Computed values

Crystal & Symmetry & System & Theory & Density of states within about 0.2 eV of the Fermi level [states/eV per atom] \\
\hline
Al2 Ga1 Hf3 Pd1 Rh2 (010) & Amm2, no. 38 & t$_{film}$ = 18.6 Å & TASK & 0.465 \\
intermetallic Mg$_{4}$Cu$_{2}$Zn (0001) & R$\bar{3}$m, no. 166 & t$_{film}$ = 14.1 Å & r²SCAN & 0.351 \\
intermetallic MgSc$_{2}$Ir (110) & P4/mmm, no. 123 & t$_{film}$ = 4.4 Å & r2SCAN+SOC & 0.835 \\
intermetallic Sc$_{5}$PtIn$_{4}$ & P4/mmm, no. 123 & - & r²SCAN & 0.746 \\